First-principles data

## TiNiSi in F-43m, compare: structure
RPBE against the same structure results
DFT-RPBE total energy minus that of the lower structure reported for this attempt: 84 meV per atom

## tetragonal MgTa2O6 in P42/mnm, No. 136, compare: structure
RPBE against the same structure results
DFT-RPBE total energy minus that of the lower structure reported for this attempt: 9 meV per atom

## BeCN2 in I-4m2, compare: structure
RPBE against the same structure results
DFT-RPBE total energy minus that of the lower structure reported for this attempt: 16 meV per atom

## anticotunnite Na2S, compare: structure
RPBE against the same structure results
DFT-RPBE total energy minus that of the lower structure reported for this attempt: 47 meV per atom

## orthorhombic Li2GeO3 in Cmc21, No. 36, compare: structure
RPBE against the same structure results
DFT-RPBE total energy minus that of the lower structure reported for this attempt: -61 meV per atom

## hexagonal CsNiF3 in P63/mmc, No. 194, compare: structure
RPBE against the same structure results
DFT-RPBE total energy minus that of the lower structure reported for this attempt: -31 meV per atom

## FeBO3 in Pnma, compare: structure
RPBE against the same structure results
DFT-RPBE total energy minus that of the lower structure reported for this attempt: 20 meV per atom

## trigonal Ca(BH4)2 in P3121, No. 152, compare: structure
RPBE against the same structure results
DFT-RPBE total energy minus that of the lower structure reported for this attempt: -6 meV per atom

## cubic BiF3, compare: structure
RPBE against the same structure results
DFT-RPBE total energy minus that of the lower structure reported for this attempt: 337 meV per atom

## tetragonal BaMg2Sb2 in I4/mmm, No. 139, compare: structure
RPBE against the same structure results
DFT-RPBE total energy minus that of the lower structure reported for this attempt: 38 meV per atom

## TlCuS in P4/nmm, compare: structure
RPBE against the same structure results
DFT-RPBE total energy minus that of the lower structure reported for this attempt: 21 meV per atom

## LuAuGe in F-43m, compare: structure
RPBE against the same structure results
DFT-RPBE total energy minus that of the lower structure reported for this attempt: 44 meV per atom

## tetragonal LiTlO2 in I41/amd, No. 141, compare: structure
RPBE against the same structure results
DFT-RPBE total energy minus that of the lower structure reported for this attempt: 51 meV per atom

## Sc3Pt2 in R-3, compare: structure
RPBE against the same structure results
DFT-RPBE total energy minus that of the lower structure reported for this attempt: 21 meV per atom

## trigonal LiBiSe2 in P-3m1, No. 164, compare: structure
RPBE against the same structure results
DFT-RPBE total energy minus that of the lower structure reported for this attempt: 18 meV per atom

## rhombohedral CsYCdTe3 in R3m, No. 160, compare: structure
RPBE against the same structure results
DFT-RPBE total energy minus that of the lower structure reported for this attempt: 40 meV per atom